Calculated properties

At the LDA level, Sr2OIBr (Ima2) (remark: doubtful: it includes the strain energy of another functional's geometry) shows an energy of mixing from Sr2OI2 and Sr2OBr2 in the Ibam structure of 11.40 meV/atom.